{"formula": "thorium disulfide", "sg": "Fm-3m", "case": "neutral Th-site vacancy, supercell size: 48 atoms, chemical potential limit: S-rich", "xc": "r²SCAN", "ΔE_f [eV]": 5.1}
{"formula": "TiV2Mn (100) surface", "sg": "Immm", "case": "film 7.3 angstroms in thickness", "xc": "BEEF-vdW", "remark": "doubtful: it includes the strain energy of another functional's geometry", "γ_surf [J/m²]": 2.6}
{"formula": "CoAu2Cu3Sn6", "sg": "P3m1", "case": "Ni-on-Cu substitution (next to 1 Co, 1 Cu and 6 Sn), 1 out of 9", "xc": "HSE", "remark": "doubtful: it includes the strain energy of another functional's geometry", "substitution energy [eV]": -0.5}
{"formula": "TiCo3", "sg": "I4/mmm", "xc": "r²SCAN", "remark": "doubtful", "average DOS within approximately ±0.4 eV of the Fermi level [states/eV per atom]": 0.843, "spin polarization near the Fermi level [%]": -64.35, "maximum site-projected spin moment [Bohr magnetons]": 1.579}
{"formula": "Mg8LaZn4", "sg": "I4/mmm", "case": "neutral H interstitial, supercell size: 52 atoms, reference: pure elements", "xc": "vdW-DF2", "remark": "doubtful: it includes the strain energy of another functional's geometry", "ΔE_f [eV]": -0.2}
{"formula": "Nb4Sn3", "sg": "I4/mmm", "case": "Ga-on-Sn substitution (14-fold site), 1 out of 15", "xc": "r²SCAN", "remark": "doubtful", "substitution energy [eV]": -0.2}
{"formula": "Pt2NiCu3", "sg": "I4_1/amd", "xc": "HSE", "remark": "doubtful: it includes the strain energy of another functional's geometry", "E_f [eV atom⁻¹]": -0.1}
{"formula": "CaTaNO2", "sg": "I4/mcm", "xc": "r²SCAN+D3(BJ)", "volume [Å³/atom]": 12}
{"formula": "ScAgTe2O8 (010) surface", "sg": "Cmmm", "case": "film 10.7 angstroms in thickness", "xc": "GGA-PBEsol", "electron work function [eV]": 5.8}
{"formula": "magnesium oxide (11-20) surface", "sg": "P6_3mc", "case": "film 4.9 angstroms in thickness", "xc": "TM", "calculated E_g (direct) [eV]": 2.651, "experimental value": "bulk MgO (Fm-3m): band gap = 7.7 eV (approximate)"}
{"formula": "CsKAgSb", "sg": "P21/m", "case": "Bi substituting for Sb, 1 in 8", "xc": "HSE", "calculated widest gap in the density of states around E_F [eV]": 1.603, "calculated energy gap between occupied and unoccupied states [eV]": 1.603}
{"formula": "TiRhPtCu", "sg": "P-1", "xc": "r²SCAN", "a [Å]": 3.526, "length of lattice vector b [Å]": 3.871, "length of lattice vector c [Å]": 4.043, "density ρ [g/cm³]": 12.32, "average distance from each atom to its closest neighbor [Å]": 2.618, "mean Cu–neighbor distance (12 nearest neighbors) [Å]": 2.700}
{"formula": "CuSnSbSe3", "sg": "P21/m", "case": "neutral Sn interstitial, 24-atom cell, from the pure elements", "xc": "SCAN+rVV10", "remark": "doubtful: it includes the strain energy of another functional's geometry", "ΔE_f [eV]": 0.8}
{"formula": "Zn7S6Te", "sg": "P1", "xc": "r²SCAN", "a [Å]": 3.891, "length of lattice vector b [Å]": 8.655, "length of lattice vector c [Å]": 9.509}
{"formula": "ordered In0.5Al0.5P0.75As0.25", "sg": "Fmm2", "case": "Ge-on-As substitution, 1 out of 4", "xc": "HSE", "calculated widest gap in the density of states around E_F [eV]": 1.533, "calculated energy gap between occupied and unoccupied states [eV]": 0.000}
{"formula": "Ru5AuGa6", "sg": "Immm", "xc": "PET-OMAD-S (machine-learned potential)", "Voigt–Reuss–Hill shear modulus [GPa]": 81.77, "VRH Young's modulus [GPa]": 215.0, "Poisson's ratio ν_H in the Hill approximation": 0.315, "longitudinal acoustic velocity (polycrystalline average) [km s⁻¹]": 5.163, "isotropic aggregate V_S [km s⁻¹]": 2.685, "Debye temperature from elastic wave velocities [K]": 374.1}